First-principles data

compound & system & method & remark & result \\
\hline
bare Ru(0001) & reaction [C2H3O2]* + Ru(dmpd)2 → dmpd* + [C2H3O2]Ru(dmpd)* (Ru(dmpd)2 = bis(2,4-dimethylpentadienyl)ruthenium) at a full inhibitor layer of acetic acid (bound by AcOH → C2H3O2* + ½ H2; 7.6 per nm²), 1.57 nm² cell, gas at 10 Pa & transition-state theory on r²SCAN+rVV10 & not checked against measurements; a surface atom is drawn up, over an unknown barrier; from a constrained structure, not a true saddle; its electronic state is in doubt; the final products' energy is unknown; with estimated vibrations & log10 of the net rate per site in s⁻¹ at 150 °C, ignoring competing reactions -94.9; log10 of the net rate per site in s⁻¹ at 250 °C, ignoring competing reactions -77.3; log10 of the net rate per site in s⁻¹ at 350 °C, ignoring competing reactions -65.3 \\
Cu(100), with half a layer of Cl in fourfold hollows (c(2×2)) & reaction SiMe3(NMe2) → C5H14NSi* + H* (by C-H scission, with the H going to the surface's Cl; SiMe3(NMe2) = (dimethylamino)trimethylsilane), 1.01 nm² cell, gas at 10 Pa & transition-state theory on rev-vdW-DF2//r²SCAN+rVV10 & this method missed its lab check on sticking probabilities; a by-product's leaving isn't counted; the product can fall back, so it assumes a further step that takes 1 s; with estimated vibrations & log10 of the net rate per site in s⁻¹ at 150 °C, ignoring competing reactions -21.2; log10 of the net rate per site in s⁻¹ at 250 °C, ignoring competing reactions -19.8; log10 of the net rate per site in s⁻¹ at 350 °C, ignoring competing reactions -18.8; log10 of the net rate per site in s⁻¹ at 450 °C, ignoring competing reactions -18.1 \\
bare W(110) & reaction [C2H6N]* + HfCp2Me2 → Me* + [C2H6N]Hf(C5H5)2Me (HfCp2Me2 = bis(cyclopentadienyl)dimethylhafnium) at a full inhibitor layer of bis(dimethylamino)dimethylsilane (bound by SiMe2(NMe2)2 → SiC4H12N* + C2H6N*; 1.3 per nm²), 1.48 nm² cell, gas at 10 Pa & transition-state theory on optB88-vdW//r²SCAN+rVV10 & not checked against measurements; with estimated vibrations & log10 of the net rate per site in s⁻¹ at 150 °C, ignoring competing reactions -17.7; log10 of the net rate per site in s⁻¹ at 250 °C, ignoring competing reactions -15.1; log10 of the net rate per site in s⁻¹ at 350 °C, ignoring competing reactions -13.3 \\
OH-terminated amorphous HfO$_{2}$ (6.7 OH nm⁻²) & reaction O-H* + HfCl4 → O-HfCl3* + HCl at a full inhibitor layer of ethanethiol (bound by EtSH + OH* → C2H5S* + H2O; 3.3 per nm²), 1.19 nm² surface unit cell, gas-phase pressure of 10 Pa & transition-state theory on optB88-vdW//r²SCAN+rVV10 & not checked against measurements; from a constrained structure, not a true saddle; one patch of a glass that a learned potential made; the separated products may be too high; with estimated vibrations & log10 of the net rate per site in s⁻¹ at 150 °C, ignoring competing reactions 4.2; log10 of the net rate per site in s⁻¹ at 250 °C, ignoring competing reactions 4.1; log10 of the net rate per site in s⁻¹ at 350 °C, ignoring competing reactions 4.0 \\
OH-terminated amorphous SiO$_{2}$ (4.1 OH nm⁻²) & reaction aniline → NHPh* + H* (by N-H scission, opening one of the surface's Si-O bonds), 1.45 nm² surface unit cell, gas-phase pressure of 10 Pa & transition-state theory on r²SCAN+rVV10 & this method missed its lab check on sticking probabilities; one patch of a glass that a learned potential made; the product can fall back, so it assumes a further step that takes 1 s; the slab has a lower form; with estimated vibrations & log10 of the net rate per site in s⁻¹ at 150 °C, ignoring competing reactions -10.7; log10 of the net rate per site in s⁻¹ at 250 °C, ignoring competing reactions -10.5; log10 of the net rate per site in s⁻¹ at 350 °C, ignoring competing reactions -11.1; log10 of the net rate per site in s⁻¹ at 450 °C, ignoring competing reactions -11.6 \\
bare Co(0001) & reaction MoO2Cl2 → MoOCl2* + O* at a full inhibitor layer of (dimethylamino)trimethylsilane (bound by SiMe3(NMe2) → SiC5H14N* + ½ H2; 2.0 per nm²), 1.47 nm² cell, gas at 10 Pa & transition-state theory on r²SCAN+rVV10 & not checked against measurements; its electronic state is in doubt; the product can fall back, so it assumes a further step that takes 1 s; with estimated vibrations & log10 of the net rate per site in s⁻¹ at 250 °C, ignoring competing reactions -9.0; log10 of the net rate per site in s⁻¹ at 400 °C, ignoring competing reactions -7.0; log10 of the net rate per site in s⁻¹ at 550 °C, ignoring competing reactions -5.7 \\
native oxide of tungsten, modeled as amorphous WO$_{3}$ with 4.1 OH per nm² & reaction O-H* + Ru(acac)3 → O-Ru(acac)2* + Hacac (Ru(acac)3 = tris(acetylacetonato)ruthenium), 1.46 nm² surface unit cell, gas-phase pressure of 10 Pa & transition-state theory on rev-vdW-DF2//r²SCAN+rVV10 & this method missed its lab check on sticking probabilities; a higher saddle may lie on the way; an unconfirmed saddle; one patch of a glass that a learned potential made & log10 of the net rate per site in s⁻¹ at 150 °C, ignoring competing reactions 0.3; log10 of the net rate per site in s⁻¹ at 250 °C, ignoring competing reactions -0.5; log10 of the net rate per site in s⁻¹ at 350 °C, ignoring competing reactions -1.0; log10 of the net rate per site in s⁻¹ at 450 °C, ignoring competing reactions -1.4 \\
non-crystalline Si$_{3}$N$_{4}$ with 4.3 surface NH$_{2}$ and 4.3 surface NH per square nanometer & reaction N-H* + MoCl5 → N-MoCl4* + HCl at a full inhibitor layer of acetylacetone (enol) (bound by Hacac + NH2* → C5H7O2* + NH3; 3.4 per nm²), 1.16 nm² surface unit cell, gas-phase pressure of 10 Pa & transition-state theory on HSE06-D3(BJ)//r²SCAN+rVV10 & not checked against measurements; from a constrained structure, not a true saddle; its edge-sharing tetrahedra may be unusually reactive; one patch of a glass that a learned potential made; the final products' energy is unknown; the slab has a lower form; with estimated vibrations & log10 of the net rate per site in s⁻¹ at 250 °C, ignoring competing reactions -50.2; log10 of the net rate per site in s⁻¹ at 400 °C, ignoring competing reactions -39.4; log10 of the net rate per site in s⁻¹ at 550 °C, ignoring competing reactions -32.6 \\
Cu$_{2}$O(100) with 5.6 bridging OH per 100 Å² (model for the native oxide on copper) & reaction [C5H7O2]* + Ru(tmm)(CO)3 → [C5H7O2]Ru(tmm)(CO)2* + CO (Ru(tmm)(CO)3 = tricarbonyl(trimethylenemethane)ruthenium) at a full inhibitor layer of acetylacetone (enol) (bound by Hacac + OH* → C5H7O2* + H2O; 2.8 per nm²), 1.43 nm² surface unit cell, gas-phase pressure of 10 Pa & transition-state theory on rev-vdW-DF2//r²SCAN+rVV10 & not checked against measurements; an unconfirmed saddle; the separated products may be too high; with estimated vibrations & log10 of the net rate per site in s⁻¹ at 150 °C, ignoring competing reactions -23.5; log10 of the net rate per site in s⁻¹ at 250 °C, ignoring competing reactions -19.3; log10 of the net rate per site in s⁻¹ at 350 °C, ignoring competing reactions -16.4 \\
OH-terminated amorphous Ta$_{2}$O$_{5}$ (4.7 OH nm⁻²) & reaction [C2H3O2]* + Ru(tmm)(CO)3 → [C2H3O2]Ru(tmm)(CO)2* + CO (Ru(tmm)(CO)3 = tricarbonyl(trimethylenemethane)ruthenium) at a full inhibitor layer of acetic acid (bound by AcOH + OH* → C2H3O2* + H2O; 3.9 per nm²), 1.27 nm² surface unit cell, gas-phase pressure of 10 Pa & transition-state theory on HSE06-D3(BJ)//r²SCAN+rVV10 & not checked against measurements; from a constrained structure, not a true saddle; one patch of a glass that a learned potential made; the slab has a lower form; with estimated vibrations & log10 of the net rate per site in s⁻¹ at 150 °C, ignoring competing reactions -14.4; log10 of the net rate per site in s⁻¹ at 250 °C, ignoring competing reactions -11.8; log10 of the net rate per site in s⁻¹ at 350 °C, ignoring competing reactions -10.0 \\
Si(100)-(2×1), with one H on each dimer atom & reaction [C4H10O3P]* + Ru(tmm)(CO)3 → [C4H10O3P]Ru(tmm)(CO)2* + CO (Ru(tmm)(CO)3 = tricarbonyl(trimethylenemethane)ruthenium) at a full inhibitor layer of butylphosphonic acid (bound by BuPO3H2 + H* → PC4H10O3* + H2; 5.1 per nm²), less one molecule per cell,, 1.18 nm² cell, gas at 10 Pa & transition-state theory on r²SCAN+rVV10 & not checked against measurements; from a constrained structure, not a true saddle; with estimated vibrations & log10 of the net rate per site in s⁻¹ at 150 °C, ignoring competing reactions -20.6; log10 of the net rate per site in s⁻¹ at 250 °C, ignoring competing reactions -16.6; log10 of the net rate per site in s⁻¹ at 350 °C, ignoring competing reactions -13.8 \\
clean Mo(110) & reaction Mo(CO)6 → Mo(CO)5* + CO* at a full inhibitor layer of 2,2,6,6-tetramethyl-3,5-heptanedione (enol) (bound by Hthd → C11H19O2* + ½ H2; 1.3 per nm²), 1.54 nm² surface unit cell, gas-phase pressure of 10 Pa & transition-state theory on optB88-vdW//r²SCAN+rVV10 & not checked against measurements; from a constrained structure, not a true saddle; the rate leaves out the wait in a deeper state, so may be far too fast; the top may be a constrained point on the way into the layer; with estimated vibrations & log10 of the net rate per site in s⁻¹ at 150 °C, ignoring competing reactions 3.5; log10 of the net rate per site in s⁻¹ at 250 °C, ignoring competing reactions 2.5; log10 of the net rate per site in s⁻¹ at 350 °C, ignoring competing reactions 1.9 \\